Simulation summary

According to MACE-MPA-0 (machine-learned potential), trigonal BiNb2K3O9 [P-3m1, trigonal] (remark: without LO-TO splitting) has a highest zone-center phonon frequency of 784 cm⁻¹.